Within DFT (PBEsol), the band of the O-H stretch of weakly hydrogen-bonded OH bonded to Si (the lower in wavenumber of 2 such; 2 modes per cell) at the reacting site before the step O-H* + SiMe3(OMe) → O-SiMe2(OMe)* + CH4 on (101)-oriented alpha-cristobalite SiO2 with 4.9 Q3 Si-OH surface sites per nm² (cell area 1.6 nm²) is found to have an average bond length for the stretching mode of 0.985 Å. Within r2SCAN + T-matrix and Boltzmann transport, N_O in monoclinic HfO2 (threefold O site, charge +4, 1 unpaired electron, N relaxed off the site like an interstitial beside a vacancy, no free-carrier scattering, direction-averaged) (remark: this method missed its lab check on dopants that give free carriers; the defect's scattering is probably a little low; leaves out scattering by the defect's spin or reorientation; the host's anharmonic force constants fit less well than usual) is found to have a phonon thermal conductivity at 300 K and a defect density of 1 × 10¹⁷ cm⁻³ of 13.0 W/mK, a lattice thermal conductivity at 300 K for a defect concentration of 1 × 10¹⁸ cm⁻³ of 13.0 W/mK, a phonon thermal conductivity at 300 K and a defect density of 1 × 10¹⁹ cm⁻³ of 12.5 W/mK, a lattice thermal conductivity (LTC) with 1 × 10^20 defects/cm^3 at T = 300 K of 9.54 W/mK and a lattice part of the thermal conductivity at 300 K with 1 × 10²¹ defects per cm³ of 4.58 W/mK. the reaction H2* + I* → HI* + H* on Sc/Si-terminated ScSi(010) (axes c < a < b) was studied in r2SCAN+rVV10//rev-vdW-DF2 (remark: the same calculation in rev-vdW-DF2 missed its lab check), where its transition-state energy relative to the separately adsorbed reactants equals 2.05 eV. the gas-phase conversion of Ta(CH3)3Cl2 to Ta(HCOO)(CH3)2Cl2 via protonolysis by HCOOH with release of CH4 was studied in ωB97M-V//ωB97X-D3(BJ) (remark: this method missed its lab check on activation energies), where its Δ‡H at 298 K (singlet PES, referenced to separated reactants) equals 3.6 kJ mol⁻¹. An In atom (bonded to 4 O at 2.11 to 2.19 Å and 1 S at 2.57 Å; bonded to the added S; 0.8 Å into the amorphous Al2O3 from the interface) at an O vacancy with added S (charge +2; 1.6 Å into the amorphous InGaZnO4 from the interface) in a stack of amorphous Al2O3 film on amorphous InGaZnO4 was studied in r2SCAN ΔSCF on HSE06 geometries (remark: atoms' shifts narrowly missed their lab check; one small model of the interface; the band offset between the layers probably has the wrong sign), where its EB − ⟨EB⟩ for In 3d (average taken inside the amorphous InGaZnO4 without the defect) equals 0.67 eV. Within r2SCAN+rVV10, the band of the antisymmetric C-H stretch of CH3 bonded to Si (6 modes per cell) at the reacting site after the step N-H* + SiMe3(NMe2) → N-SiMe3* + HNMe2 on a-Si3N4 with NH2 and NH surface densities of 4.3 and 4.3 nm⁻² (cell area 1.2 nm²) (remark: such values missed their lab check in r2SCAN+rVV10; one small patch, and a learned potential made the glass; the product may have lower forms) is found to have a lowest harmonic frequency in the band of 3071 cm-1, a harmonic frequency ω of the band's highest-frequency mode of 3102 cm-1, a harmonic vibrational frequency for an electric field normal to the surface of 3082 cm-1 and an ω_harm (E ∥ surface) of 3090 cm-1. the reaction MoO2(acac)2* → MoO2(CH3C(O)CC(CH3)O)(acac)* + H* on Mo(110) precovered with 24.0 B per nm² (1.75 nm² cell, acac: acetylacetonate) was studied in rev-vdW-DF2 (remark: the barrier may be too high, as the path starts above the reactants' lowest state; the search may have missed a lower arrangement of the layer), where its C–H distance in the transition state, breaking bond equals 1.69 Å, its ν_imag of the transition state (magnitude, slab frozen) equals 1171 cm-1, its net Bader charge on the adsorbate in the activated complex equals -0.96 e and its zero-point vibrational energy correction to the forward reaction barrier equals -0.20 eV. the reaction Ir(hfac)(CO)2* + O* → Ir(CF3C(O)CC(CF3)O)(CO)2* + OH* on Ir(100) (hfac: hexafluoroacetylacetonate) was studied in harmonic transition-state theory on r2SCAN+rVV10//rev-vdW-DF2 (remark: the same calculation in rev-vdW-DF2 missed its lab check on barriers), where its log10 of the forward reaction rate per site in s⁻¹ at unit coverages and 200 °C equals 2.5, its log10 of the forward reaction rate per site in s⁻¹ at unit coverages and 300 °C equals 4.3, its log10 of the forward reaction rate per site in s⁻¹ at unit coverages and 400 °C equals 5.7 and its base-10 logarithm of the per-site reverse rate constant in s⁻¹ at 300 °C and unit coverages equals -0.4. Within LAK ΔSCF on r2SCAN geometries, an In atom (with a share of the trapped electrons; neighbours O at 2.09, 2.22, 2.25, 2.37 and 2.40 Å; nearest metal In at 2.89 Å; 3.95 Å from the defect) at interstitial H (charge -1; as a hydroxyl; nearest metals In at 2.5 Å, In at 2.5 Å, In at 2.6 Å, In at 2.9 Å and In at 2.9 Å) in amorphous In-Zn-O with In:Zn = 5:1 (remark: not checked against measurements; a learned potential made the glass; the structure isn't a minimum in HSE06; it may ionize in a larger cell; metals trap two of the electrons, and in HSE06 such forms are almost never as stable as charge +1; includes a lasting rearrangement of the glass; without the cell's charged background, about 0.2 eV higher per unit of positive charge) is found to have an In 3d BE shift vs. mean In BE of the defect-free film of -0.54 eV. a Ge dangling bond (backed by two Si and one Ge) near the interface of SiO2 on relaxed Si0.25Ge0.75(001) (0.9 Å into the Si0.25Ge0.75 from interface 1, total charge 0, reaction: Ge-H + H′2 → Ge-H′ + HH′) was studied in HISS (remark: one path at one site in one model; the products have a lower arrangement; the same calculation in HSE06 missed its lab check), where its back-reaction barrier, Eb,rev equals 2.54 eV and its ΔE_rxn equals 0.69 eV. Within r2SCAN molecular dynamics, one impact of a neutral 5 eV H atom on reconstructed amorphous Al2O3 with F (normal incidence, impact parameters 1.32 Å to F (0.7 Å above the surface) and 1.45 Å to Al (0.5 Å below), slab at 0 K, depth measured from the topmost host atom, positive inward) (remark: one trajectory, not a mean; a learned potential made the glass) is found to have a kinetic energy of the projectile at t = 13.6 fs of 2.52 eV, a kinetic energy of the projectile at t = 14.8 fs of 2.17 eV, a kinetic energy of the projectile at t = 19.1 fs of 3.66 eV, a kinetic energy of the projectile at t = 23.7 fs of 3.77 eV, a kinetic energy of the projectile at t = 32.5 fs of 3.48 eV and a kinetic energy of the projectile at t = 37.2 fs of 3.98 eV. Within HSE06 ΔSCF on r2SCAN geometries, a random atom in amorphous Ga-Zn oxide (Ga:Zn = 1:2) (defect-free) (remark: not checked against measurements; a learned potential made the glass) is found to have a mean O 1s core-level binding-energy shift over the 6 sites bonded to 4 Zn (relative to the O mean in the defect-free film) of -0.12 eV, an average Zn 2p chemical shift from the mean zinc binding energy in the defect-free film (14 sites) of 0.11 eV, a Zn 2p core-level binding energy shift relative to the Zn average in the defect-free film (minimum over 14 sites) of -0.60 eV, a ΔBE(Zn 2p) relative to the Zn mean in the defect-free film (max of 14 sites) of 0.58 eV, a 1-sigma scatter of the zinc 2p core-electron binding energy shift (ΔCEBE) across 14 sites of 0.29 eV and a mean Zn 2p core-level binding-energy shift over the 9 sites bonded to 4 O (relative to the Zn mean in the defect-free film) of 0.09 eV. The reaction Hf(N2H4)* + N2H4(g) → Hf(N2H4)2* at a top Hf atom (originally bonded to 6 F) on HfF4(100) slab (1.52 nm² surface cell) was studied in RPBE//r2SCAN+rVV10 (remark: not checked against measurements), where its ligand-uptake reaction energy equals -0.43 eV. the gas-phase conversion of WOF3I to WOF2I2 via protonolysis by HI with release of HF was studied in ωB97X-D3(BJ), where its r(W–F) of the reacting bond in the first reactant equals 1.85 Å, its MBO(W–F) for the reacting bond in the first reactant equals 1.02, its q_Hirshfeld(W) in the first reactant equals 0.86 e, its bond distance d(H–I) (reactant 2, reacting bond) equals 1.61 Å and its MBO(H–I) for the reacting bond in the second reactant equals 0.99. Within LAK ΔSCF on r2SCAN geometries, an N atom (bonded to 4 Ti at 1.95 to 2.04 Å; 2.8 Å from the defect's centre; in the electrode's outer plane) at interstitial O (1.8 Å into the amorphous Ta2O5 from the electrode's outer plane) in a stack of a-Ta2O5 between two TiN(001) contacts (5.2 extra O/nm²) (remark: atoms' shifts narrowly missed their lab check; one small model of the interface; includes a wider rearrangement of the stack; atoms move off their sites) is found to have a N 1s binding energy shift with respect to the same atom without the defect of -0.63 eV. An H atom (neighbours In at 1.80 Å (which has 4 O), Ga at 1.92 Å (4 O); nearest O at 2.51 and 2.69 Å; H at 2.05 Å) at an O vacancy holding two H (charge 0; as two H on metals; the missing O was bonded to 2 In and 2 Ga; nearest metals Ga at 2.2 Å, Ga at 2.2 Å, In at 2.3 Å, In at 2.8 Å and In at 3.4 Å) in amorphous In-Ga-O with In:Ga = 1:1 was studied in HSE06 on r2SCAN geometries (remark: such values missed their lab check, which had only other elements; a learned potential made the glass), where its C_Q (e²qQ/h) of ²H equals 0.064 MHz and its asymmetry parameter of the nuclear quadrupole interaction equals 0.15. An O atom (bonded to 2 Ga and 1 Zn; to 3 Ga and 1 Zn without the defect; 3.11 Å from the defect) at an O vacancy holding one H (charge +1; as H on metal; the missing O was bonded to 3 Ga; nearest metals Ga at 1.8 Å, Ga at 2.3 Å, Ga at 3.1 Å, Zn at 3.1 Å and Ga at 3.5 Å) in amorphous Ga-Zn oxide (Ga:Zn = 5:1) was studied in DFT (r2SCAN) (remark: not checked against measurements; a learned potential made the glass; without the cell's charged background, about 0.2 eV higher per unit of positive charge; with the core hole its sign may differ), where its initial-state O 1s core-level binding energy shift relative to the O average in the defect-free film equals -0.19 eV and its ΔEB(O 1s, initial state) with respect to the same site in the defect-free cell equals -0.03 eV. Within RPBE on r2SCAN geometries, Ir on W's site in W (space group Im-3m) (remark: not checked against measurements) is found to have an E_sol(Ir) vs. bulk Ir of 0.75 eV. an O vacancy near the interface of amorphous SiO2 on β-Ga2O3(-201) (5.1 Å into the amorphous SiO2 from interface 1, total charge 0, reaction: Si-Si + HF → Si-F + H-Si) was studied in RPBE (remark: one path at one site in one model; an end point may not be fully relaxed; not checked against measurements), where its ETS − EIS equals 1.07 eV, its back-reaction barrier, Eb,rev equals 2.57 eV and its ΔE_rxn equals -1.50 eV. the transition state for gas-phase ligand exchange between ScBr3 and SiH2I2 to give ScBr2I and SiH2BrI (singlet reaction channel) was studied in ωB97X-D3(BJ), where its interatomic distance R(Sc-Br) of the cleaving bond equals 2.56 Å, its Mayer bond index of the breaking Sc···Br bond equals 0.65, its interatomic distance R(Si-I) of the cleaving bond equals 2.77 Å, its Mayer bond index of the breaking Si···I bond equals 0.62, its bond-forming Sc···I distance equals 2.73 Å and its Mayer bond order between the bond-forming Sc and I atoms equals 0.72. Within ωB97M-V/SMD//B3LYP-D4, the aqueous reaction of HF with Si(NH2)2(OH)–NHSiH3 (a molecular model of silicon nitride) to cleave the Si–N linkage (no further explicit waters, etchant at 1 mol/L, associative path) (remark: this method missed its lab check; probably overstates the barrier, as another protonated group would leave first; ωB97M-V's Si-N barriers are far below those from measured etch rates) is found to have a gas-phase electronic term ΔE‡_gas of the Gibbs energy of activation at 25 °C of 141.6 kJ mol⁻¹, a solvation contribution to the Gibbs free energy of activation (implicit solvent, 25 °C) of -15.4 kJ mol⁻¹, a ZPE contribution to ΔG‡ at 25 °C of -10.0 kJ mol⁻¹, a thermal enthalpy term in the activation free energy at 25 °C of -1.5 kJ mol⁻¹ and an entropy correction (-TΔS) to the Gibbs activation energy at 25 °C of 1.9 kJ mol⁻¹. Within r2SCAN with half a core hole, an O atom (neighbours Zn at 1.90 Å (which has 4 O), Zn at 1.95 Å (4 O), Zn at 2.01 Å (4 O), In at 2.16 Å (5 O)) in amorphous In-Zn-O with In:Zn = 1:3 (pristine structure from quench run 7, 1 eV line broadening, absolute energy scale set by the measured peak of ZnO) (remark: not checked against measurements; a learned potential made the glass) is found to have a σ_peak (O K-edge absorption, 1st of 2 peaks) of 1.27 Mb and a σ_peak (O K-edge, 2nd of 2 peaks) of 0.56 Mb. Within DFT (r2SCAN), a Ga atom (neighbours O at 1.86, 1.90, 1.94, 2.05 and 2.07 Å; nearest metal Ga at 2.77 Å; 2.53 Å from the defect) at interstitial H (charge +1; as a hydroxyl; nearest metals Ga at 2.5 Å, In at 2.6 Å, In at 2.7 Å, Ga at 2.9 Å and Zn at 3.0 Å) in amorphous In-Ga-Zn oxide (In:Ga:Zn = 1:1:2) (remark: not checked against measurements; a learned potential made the glass; without the cell's charged background, about 0.2 eV higher per unit of positive charge; with the core hole its sign may differ) is found to have an initial-state Ga 1s core-level binding energy shift relative to the Ga average in the defect-free film of 0.32 eV and a ΔEB(Ga 1s, initial state) with respect to the same site in the defect-free cell of 0.28 eV. An N atom (in C6H18HfN3; bonded to 2 C and Hf, and to Ge of the surface) of the adsorbed product of the step Hf(NMe2)3* → Hf(NMe2)2* + NMe2* (earlier: Hf(NMe2)4 dissociates at its bond to NMe2) on bare Ge(100) in the p(2×2) buckled-dimer reconstruction (at a coverage of 0.78/nm²) was studied in PBEsol ΔSCF on r2SCAN+rVV10 geometries (remark: not checked against measurements; the product may have lower forms), where its N 1s core-electron binding energy shift (ΔCEBE) relative to N coordinated by 2 C and one Hf in the free TDMAH molecule equals 1.17 eV.